Calculated properties

orthorhombic AgBC₄P₂N₂ in Cmm2 / PET-MAD-S 1.6 (machine-learned potential) (remark: doubtful: the cell and its end members may not have kept one structure) / mixing enthalpy with respect to P4̄3m AgBC₄N₄ and P4̄3m AgBC₄P₄ -35.17 meV per atom